Calculated properties

## Cs1 N4 Zr3 in P6_3/mmc, No. 194
r²SCAN+rVV10 results
density: 6.59 g/cm³
energy above competing phases: 25 meV/atom
cohesive energy: 6.36 eV/atom
states at Fermi level: 0.19 per eV per atom

## Al1 Cd2 Li1 S4 in P2_1, No. 4
r²SCAN+rVV10 results
shear modulus: 19 GPa
Young's modulus: 50 GPa

## TcIr3 in Pm-3m
r2SCAN results
bulk modulus: 372 GPa

## Ti4Nb2SnB10S2 in P-6m2
r2SCAN results
density: 5.07 g/cm³
energy above competing phases: 57 meV/atom
cohesive energy: 6.39 eV/atom
states at Fermi level: 0.16 per eV per atom

## Sc2 Te1 in P4/nmm, No. 129
r2SCAN results
bulk modulus: 74 GPa

## Cu1 Hf3 In1 Pd2 Sn2 in P3m1, No. 156
HSE06 results
theoretical band gap: 0.31 eV

## Cd3 Cl1 H1 S3 in C2/c, No. 15
r²SCAN+rVV10 results
magnetic moment: 0.00 μB/atom

## AcBO3 in P21/m
r2SCAN results
formation energy: -3.35 eV/atom

## DyCoSi in Pnma
r2SCAN results
formation energy: -0.69 eV/atom

## Ag6 In1 Mg1 in P4/mmm, No. 123
r2SCAN results
volume: 17.9 Å³/atom

## Ni1 Ta1 in Pmma, No. 51, (110)-oriented surface
r2SCAN results
surface energy: 2.62 J/m2

## Cu3 Ga2 In1 Ni6 in P-3m1, No. 164, (0001)-oriented surface, slab: large
r2SCAN results
adsorption energy of H by r2SCAN: -0.33 eV

## Al2 Ga1 In1 N8 Sn2 Zn2 in Pc, No. 7
r²SCAN+rVV10 results
bulk modulus: 172 GPa

## K2 O7 Sn1 Zr2 in Pnma, No. 62
r2SCAN results
density: 4.69 g/cm³
energy above competing phases: 11 meV/atom
cohesive energy: 5.81 eV/atom

## Ga1 Gd2 Hf3 N3 in C2/m, No. 12, (203)-oriented surface
r2SCAN results
surface energy: 1.81 J/m2

## C1 Te1 Zr2 in P6_3/mmc, No. 194
r2SCAN results
formation energy: -1.05 eV/atom